First-principles data

At the PET-OMat-S (machine-learned potential) level, Li2MgZnSb2 in P-4m2 shows a stiffness matrix element C44 of 27.17 GPa, a polycrystalline Poisson's ratio ν (Hill average) of 0.241, an aggregate compressional wave velocity V_P of 4.141 km/s, a polycrystalline transverse sound velocity of 2.418 km/s and a θ_D^el of 279.4 K.

According to PET-OMAD-S (machine-learned potential), tetragonal SrCa3S4 in #123 has a stiffness matrix element C44 of 29.63 GPa, a polycrystalline Poisson's ratio ν (Hill average) of 0.229, an aggregate compressional wave velocity V_P of 6.003 km/s, a polycrystalline transverse sound velocity of 3.560 km/s and a θ_D^el of 409.9 K.

According to PET-OMAD-S (machine-learned potential), V4Mo in R-3m has a stiffness matrix element C44 of 44.28 GPa, a polycrystalline Poisson's ratio ν (Hill average) of 0.428, an aggregate compressional wave velocity V_P of 5.399 km/s, a polycrystalline transverse sound velocity of 1.909 km/s and a θ_D^el of 272.1 K.

According to PET-MAD-S 1.6 (machine-learned potential), tetragonal ZrPtIn5 in #123 has a stiffness matrix element C44 of 20.78 GPa, a polycrystalline Poisson's ratio ν (Hill average) of 0.368, an aggregate compressional wave velocity V_P of 3.421 km/s, a polycrystalline transverse sound velocity of 1.561 km/s and a θ_D^el of 186.2 K.

According to r2SCAN, Ni2Ir in P-6m2 (remark: doubtful) has a stiffness matrix element C44 of 73.83 GPa, a polycrystalline Poisson's ratio ν (Hill average) of 0.323, an aggregate compressional wave velocity V_P of 5.295 km/s, a polycrystalline transverse sound velocity of 2.707 km/s and a θ_D^el of 392.2 K.

According to Stillinger-Weber (force field), Hg4S3Te in P-4m2 has a stiffness matrix element C44 of 25.05 GPa, a polycrystalline Poisson's ratio ν (Hill average) of 0.354, an aggregate compressional wave velocity V_P of 3.282 km/s, a polycrystalline transverse sound velocity of 1.561 km/s and a θ_D^el of 174.3 K.

According to PBEsol, Ge8S3SeTe4 in R-3m has a stiffness matrix element C44 of 66.34 GPa, a polycrystalline Poisson's ratio ν (Hill average) of 0.208, an aggregate compressional wave velocity V_P of 4.573 km/s, a polycrystalline transverse sound velocity of 2.775 km/s and a θ_D^el of 322.9 K.

At the PET-OMAD-S (machine-learned potential) level, α-AlF3 in R-3c shows a stiffness matrix element C44 of 64.41 GPa, a highest Gamma-point phonon wavenumber of the calculated cell of 686.3 1/cm, a polycrystalline Poisson's ratio ν (Hill average) of -0.022, an aggregate compressional wave velocity V_P of 5.996 km/s, a polycrystalline transverse sound velocity of 4.284 km/s and a θ_D^el of 617.3 K.